We ran r2SCAN meta-GGA on the point defect O_N in aluminum nitride and found that its defect's formation energy in mid-gap, under the growth that favours it is -0.06 eV.